ordered Zr0.5Ti0.5O2 (No. 26), neutral missing Ti atom (V_Ti), supercell size: 24 atoms, reference: pure elements; optB86b-vdW (remark: doubtful: it includes the strain energy of another functional's geometry); defect formation energy: 15.56 eV
TiMoAl6 (C2/m), (010) surface, 9.5 Å film; DFT-LDA; work function: 4.49 eV